Calculations on one HF molecule in amorphous As2Se3 (at one cell's bottleneck, centred 2.19 Å from the nearest atom of the undisturbed glass, closest contact H to Se 2.60 Å, at the transition state) with r2SCAN+rVV10 (remark: a learned potential made the glass; the gas only turns or shifts at the saddle; a lower path may be missing) yield a highest harmonic frequency of the guest (host atoms fixed) of 3660 cm⁻¹, a harmonic vibrational frequency of the guest's 2nd highest mode with the glass atoms frozen of 540 cm⁻¹, a 3rd highest harmonic frequency from the guest-only partial Hessian of 190 cm⁻¹, a harmonic wavenumber ν̃ of the 4th highest guest mode in a rigid glass matrix of 160 cm⁻¹ and a harmonic wavenumber ν̃ of the 5th highest guest mode in a rigid glass matrix of 110 cm⁻¹.

Calculations on one NO molecule in amorphous SiO2 of low density (at one cell's lowest site, centred 3.11 Å from the nearest atom of the undisturbed glass, closest contact N to O 2.94 Å, at rest) with r2SCAN+rVV10 (remark: the glass is a bond-switching model; the search can miss sites where the gas takes an electron or reacts) yield a highest harmonic frequency of the guest (host atoms fixed) of 1990 cm⁻¹, a harmonic vibrational frequency of the guest's 2nd highest mode with the glass atoms frozen of 110 cm⁻¹, a 3rd highest harmonic frequency from the guest-only partial Hessian of 100 cm⁻¹, a harmonic wavenumber ν̃ of the 4th highest guest mode in a rigid glass matrix of 70 cm⁻¹ and a harmonic wavenumber ν̃ of the 5th highest guest mode in a rigid glass matrix of 50 cm⁻¹.

With r2SCAN+rVV10, we obtain for one H2 molecule in silicon-rich hydrogenated amorphous silicon nitride (SiN:H) with 13% H (modelled as Si52N56H16) (at one cell's bottleneck, centred 1.35 Å from the nearest atom of the undisturbed glass, closest contact H to H 1.55 Å, at the transition state) (remark: the glass is a bond-switching model; what the saddle joins is unconfirmed; a lower path may be missing; the top is approximate, as no saddle converged) a highest harmonic frequency of the guest (host atoms fixed) of 4380 cm⁻¹, a harmonic vibrational frequency of the guest's 2nd highest mode with the glass atoms frozen of 1060 cm⁻¹, a 3rd highest harmonic frequency from the guest-only partial Hessian of 840 cm⁻¹, a harmonic wavenumber ν̃ of the 4th highest guest mode in a rigid glass matrix of 680 cm⁻¹ and a harmonic wavenumber ν̃ of the 5th highest guest mode in a rigid glass matrix of 550 cm⁻¹.

Calculations on one Cl2 molecule in TiSi₂O₆ glass (at rest in the lowest-energy site of one cell, centered 2.7 Å from the nearest atom of the pristine glass, shortest contact Cl–Ti 2.76 Å) with r2SCAN+rVV10 (remark: a learned potential made the glass; bonds of the glass change; for the intact gas, which may also react with the glass; counted from a lower form of the glass) yield a highest harmonic frequency of the guest (host atoms fixed) of 530 cm⁻¹, a harmonic vibrational frequency of the guest's 2nd highest mode with the glass atoms frozen of 180 cm⁻¹, a 3rd highest harmonic frequency from the guest-only partial Hessian of 180 cm⁻¹, a harmonic wavenumber ν̃ of the 4th highest guest mode in a rigid glass matrix of 150 cm⁻¹, a harmonic wavenumber ν̃ of the 5th highest guest mode in a rigid glass matrix of 100 cm⁻¹ and a harmonic wavenumber ν̃ of the 6th highest guest mode in a rigid glass matrix of 90 cm⁻¹.

Calculations on one H2 molecule in WO₃ glass (at rest in the lowest-energy site of one cell, centered 2.89 Å from the nearest atom of the pristine glass, shortest contact H–O 2.65 Å) with r2SCAN+rVV10 (remark: a learned potential made the glass; its cells are open ones, with large voids) yield a highest harmonic frequency of the guest (host atoms fixed) of 4340 cm⁻¹, a harmonic vibrational frequency of the guest's 2nd highest mode with the glass atoms frozen of 440 cm⁻¹, a 3rd highest harmonic frequency from the guest-only partial Hessian of 240 cm⁻¹, a harmonic wavenumber ν̃ of the 4th highest guest mode in a rigid glass matrix of 180 cm⁻¹ and a harmonic wavenumber ν̃ of the 5th highest guest mode in a rigid glass matrix of 130 cm⁻¹.